First-principles data

Within TASK, defect complex of N_O and H near the interface of amorphous Al₂O₃ on amorphous InGaZn₄O₇ (at a depth of 0.3 Å in amorphous Al₂O₃ from interface 1) (remark: one site in one model; a metastable level in HSE06; the same calculation in HSE06 missed its lab check) is found to have a (-1/-2) charge transition level above the VBM of amorphous InGaZn₄O₇ of 1.29 eV.